Simulation summary

crystal  symmetry  method  shear modulus μ [GPa]  Young's modulus of elasticity [GPa]  Poisson's ratio  volumetric mass density [g cm⁻³]  hydrostatic bulk modulus [GPa]  Ranganathan–Ostoja-Starzewski anisotropy index
trigonal FeTiAsO6  P-31c  r2SCAN+U  102  261  0.28  5.05  196  0.11
hexagonal YScRh  P-62m  r²SCAN  14.3  40.7  0.42  5.97  86.3  0.44